r2SCAN meta-GGA gives Ca2 O3 Ta1 in Immm (pressurized to 8 GPa) an electronic density of states near the Fermi level (within about 0.2 eV) of 0.367 states/eV per atom.
DFT (PBEsol) predicts that Pt2CuAl4 in C2/m (on the lattice of Ni2CuAl4) has an electronic density of states near the Fermi level (within about 0.2 eV) of 0.280 states/eV per atom.
r2SCAN meta-GGA gives Bi1 Ti7 in I4/mmm (+3% biaxial strain in (110), no Poisson relaxation) an electronic density of states near the Fermi level (within about 0.2 eV) of 1.152 states/eV per atom, a total energy per atom referenced to zero strain of 23.73 meV/atom and a mean in-plane stress (negative in compression) of 7.248 GPa.
LAK gives FeSi-type CrSi ((111) biaxial strain, ε = +3%) (remark: doubtful: the average over energy may be far from the value at the Fermi level itself, and can even change the other way) an electronic density of states near the Fermi level (within about 0.2 eV) of 0.958 states/eV per atom.
DFT (PBEsol) gives Ag2 Ba1 Cu1 In1 in I4mm (+1.5% [001] uniaxial strain) an electronic density of states near the Fermi level (within about 0.2 eV) of 0.494 states/eV per atom, a total energy per atom referenced to zero strain of 0.531 meV/atom and a σ (uniaxial, tension positive) of 0.442 GPa.
r2SCAN meta-GGA predicts that V7Co in Pm-3 (on the lattice of Ta7Co) has an electronic density of states near the Fermi level (within about 0.2 eV) of 1.626 states/eV per atom.
r2SCAN meta-GGA gives Co5 Fe1 Ga2 in I4/mmm an electronic density of states near the Fermi level (within about 0.2 eV) of 0.527 states/eV per atom, a spin polarisation near the Fermi level of -40.06 % and a highest spin moment of any atom of 3.010 μB.
r2SCAN meta-GGA gives L21 Ni2CuSn an electronic density of states near the Fermi level (within about 0.2 eV) of 0.518 states/eV per atom and a mean Fermi speed of 6.494 10⁵ m/s.
DFT (PBEsol) gives As2 In5 N3 in R3m an electronic density of states near the Fermi level (within about 0.2 eV) of 0.162 states/eV per atom.
r2SCAN-L gives Hf1 In2 Rh4 Si1 in P4/mmm ((001) biaxial strain, ε = +2%) an electronic density of states near the Fermi level (within about 0.2 eV) of 0.608 states/eV per atom.
MS-PBEl predicts that Co1 Ga2 La1 in Cmcm has an electronic density of states near the Fermi level (within about 0.2 eV) of 0.945 states/eV per atom.
OFR2 predicts that Ag2 Au6 Ga1 Sb1 in C2 has an electronic density of states near the Fermi level (within about 0.2 eV) of 0.287 states/eV per atom.
SOGGA gives Ta5C3P2 in R-3m an electronic density of states near the Fermi level (within about 0.2 eV) of 0.262 states/eV per atom.
WC gives Co1 Cr1 in Pnma an electronic density of states near the Fermi level (within about 0.2 eV) of 1.173 states/eV per atom.
DFT (PBEsol) predicts that Cr8 Ga1 In1 in P4/m (+4.5% shear deformation between [110] and [001]) has an electronic density of states near the Fermi level (within about 0.2 eV) of 0.278 states/eV per atom, a highest spin moment of any atom of 1.133 μB, a total energy per atom referenced to zero strain of 9.871 meV/atom and a τ_shear of 5.576 GPa.
r2SCAN meta-GGA predicts that Co2 Ga3 Mg2 in C2/m ((001) biaxial strain, ε = -1%) has an electronic density of states near the Fermi level (within about 0.2 eV) of 0.543 states/eV per atom, a total energy per atom referenced to zero strain of 1.340 meV/atom and a mean in-plane stress (negative in compression) of -1.340 GPa.
DFT-LDA predicts that Mg3 Rh4 V1 in R-3m has an electronic density of states near the Fermi level (within about 0.2 eV) of 0.436 states/eV per atom.
vdW-DF-C09 predicts that Pb2GeHgTe4 in Cmmm (on the lattice of Pb2SnHgTe4) has an electronic density of states near the Fermi level (within about 0.2 eV) of 0.323 states/eV per atom.
optB88-vdW gives Co3 Ge3 Ni1 Si1 in R3 ((10-10) biaxial strain, ε = -2.4%) an electronic density of states near the Fermi level (within about 0.2 eV) of 0.417 states/eV per atom.
When Co3 Pt1 (phase not stated) is measured, the magnetic anisotropy constant is 2 MJ/m³ (298 K). DFT (PBEsol) gives Co3 Pt1 in Imm2 an electronic density of states near the Fermi level (within about 0.2 eV) of 0.860 states/eV per atom, a mean Fermi speed of 3.500 10⁵ m/s, a spin polarisation near the Fermi level of -61.45 %, a highest spin moment of any atom of 1.729 μB, a magneto-crystalline anisotropy energy per atom (positive values indicate an easy axis) of 0.521 meV/atom and a Ku of 7.125 MJ/m³.
DFT (PBEsol) predicts that Bi1 Hf1 Mg2 O6 in R3 ((0001) biaxial strain, ε = -2.4%) has an electronic density of states near the Fermi level (within about 0.2 eV) of 0.476 states/eV per atom, a total energy per atom referenced to zero strain of 13.43 meV/atom and a mean in-plane stress (negative in compression) of -7.457 GPa.
r2SCAN+D4 predicts that Al1 Ga1 Zn8 in C2/m (-1.5% biaxial strain in (001), no Poisson relaxation) has an electronic density of states near the Fermi level (within about 0.2 eV) of 0.269 states/eV per atom and a mean in-plane stress (negative in compression) of -3.259 GPa.
rVV10 gives C1 Mo3 Si1 in Cmcm (with the lattice vectors of Ta3SiC) an electronic density of states near the Fermi level (within about 0.2 eV) of 0.786 states/eV per atom.
Experimentally, unstrained MnGaGe (Cu2Sb type, P4/nmm) has an ordered moment of 1.66 μB (for Mn, M(I) site). DFT (PBEsol) gives MnGaGe in P4/nmm (+3.6% biaxial strain in the (001) plane) an electronic density of states near the Fermi level (within about 0.2 eV) of 0.819 states/eV per atom, a spin polarisation near the Fermi level of -60.52 %, a highest spin moment of any atom of 1.674 μB, a magneto-crystalline anisotropy energy per atom (positive values indicate an easy axis) of 0.044 meV/atom, a Ku of 0.463 MJ/m³ and an orbital magnetic moment of the most magnetic element of 0.022 μB.